Computed values

- InGaPAs (P-4m2), neutral P-on-As antisite, 32-atom cell, from the pure elements: r2SCAN meta-GGA defect formation enthalpy ΔH_f -0.05 eV
- IrB₃ (P-6m2), V_B (q = 0) center (6-fold site), iridium-rich, 72 atoms/cell: PET-OMat-S (machine-learned potential) defect formation enthalpy ΔH_f 0.81 eV
- MgLa₂YO (P4/mmm), Y_Mg (q = 0) center, 40-site supercell, all Δμ = 0 relative to the elemental phases: r²SCAN+SOC defect formation enthalpy ΔH_f 0.45 eV
- ordered In₀.₆Al₀.₄P (Cm), V_In (q = 0) center (site 2 of 3), 30-site supercell, all Δμ = 0 relative to the elemental phases: DFT-LDA (remark: doubtful: it includes the strain energy of another functional's geometry) defect formation enthalpy ΔH_f 4.72 eV